Calculated properties

PET-OMat-S (machine-learned potential) predicts that FeAs4 (No. 15) has an arithmetic mean of the Voigt and Reuss shear moduli of 62.86 GPa, an aggregate Young's modulus Y (VRH) of 154.6 GPa, a Voigt-Reuss-Hill Poisson ratio ν_VRH of 0.230, a longitudinal sound velocity v_l (polycrystalline) of 5.301 km/s, a transverse elastic wave velocity in the polycrystal of 3.139 km/s and a Debye temperature (elastic) of 391.3 K.
GFN1-xTB (tight binding) gives In6P5As (No. 21) an arithmetic mean of the Voigt and Reuss shear moduli of 23.30 GPa and an aggregate Young's modulus Y (VRH) of 62.46 GPa.
PET-OMAD-S (machine-learned potential) predicts that ordered Al0.25Ga0.75Sb (No. 215) has an arithmetic mean of the Voigt and Reuss shear moduli of 27.01 GPa, an aggregate Young's modulus Y (VRH) of 68.30 GPa, an excess enthalpy over a mechanical mixture of F-43m GaSb and F-43m AlSb of 2.857 meV atom⁻¹, a Voigt-Reuss-Hill Poisson ratio ν_VRH of 0.265, an empirical Vickers hardness estimate of 4.078 GPa and a longitudinal sound velocity v_l (polycrystalline) of 4.014 km/s.
MACE-MPA-0 (machine-learned potential) gives diamond cubic silicon an arithmetic mean of the Voigt and Reuss shear moduli of 49.13 GPa, an aggregate Young's modulus Y (VRH) of 123.9 GPa, a C11 of 127.3 GPa, a C12 of 65.87 GPa, a C44 of 67.29 GPa and a Voigt-Reuss-Hill Poisson ratio ν_VRH of 0.261. Experimentally, it has a shear modulus of 64.5 GPa, a Young's modulus of 163 GPa (single crystal, listed for {111} crack plane), a C11 of 165.7 GPa (single crystal, 293 K, ultrasonic), a C12 of 63.9 GPa (diamond, 300 K), a C44 of 80 GPa (single crystal, 300 K) and a Poisson's ratio of 0.27 (298 K).
PET-OMat-S (machine-learned potential) gives GaAl4P5 (I-4) an arithmetic mean of the Voigt and Reuss shear moduli of 48.02 GPa, an aggregate Young's modulus Y (VRH) of 120.2 GPa, a C11 of 134.8 GPa, a C12 of 48.13 GPa, a C13 of 58.35 GPa and a C33 of 124.8 GPa.
MACE-MPA-0 (machine-learned potential) gives ScGaIn2O6 (No. 146) an arithmetic mean of the Voigt and Reuss shear moduli of 67.24 GPa, an aggregate Young's modulus Y (VRH) of 176.8 GPa, a Γ-point frequency of the computational cell's topmost phonon branch of 597.8 cm⁻¹, an excess enthalpy over a mechanical mixture of R-3 ScInO3 and R-3 GaInO3 of 19.29 meV atom⁻¹, a Voigt-Reuss-Hill Poisson ratio ν_VRH of 0.315 and a longitudinal sound velocity v_l (polycrystalline) of 6.411 km/s.
GGA-PBE gives HgZnSeTe (No. 160) (remark: doubtful) an arithmetic mean of the Voigt and Reuss shear moduli of 15.66 GPa, an aggregate Young's modulus Y (VRH) of 41.82 GPa, a C11 of 65.33 GPa, a C12 of 33.80 GPa, a C13 of 26.30 GPa and a C33 of 76.73 GPa.
PET-OMat-S (machine-learned potential) gives SnSi5C6 (No. 8) an arithmetic mean of the Voigt and Reuss shear moduli of 156.1 GPa, an aggregate Young's modulus Y (VRH) of 366.6 GPa, a Γ-point frequency of the computational cell's topmost phonon branch of 871.2 cm⁻¹, a Voigt-Reuss-Hill Poisson ratio ν_VRH of 0.174, an empirical Vickers hardness estimate of 23.57 GPa and a longitudinal sound velocity v_l (polycrystalline) of 9.900 km/s.